Simulation summary

- Ti6Co5Cu (Immm, orthorhombic), (0 0 1) surface, film 12.5 angstroms in thickness: r2SCAN (remark: doubtful) surface energy 2.23 J/m2